Computed values

TASK gives O vacancy with added F near the amorphous SiO₂/amorphous InGaZnO₄ interface (model 2) (at a depth of 5.7 Å in amorphous SiO₂ from interface 2) (remark: one site in one model; one charge is only metastable; the same calculation in HSE06 missed its lab check) a defect level (+1/0) above EV of a-InGaZnO₄ of 3.45 eV, a defect level (+1/-1) above EV of a-InGaZnO₄ of 3.24 eV and a defect level (0/-1) above EV of a-InGaZnO₄ of 3.03 eV.